Computed values

Compound; Space group; Functional; Calculated bandgap [eV]
KAuTe; P6₃/mmc, hexagonal; HSE06+D3; 0.14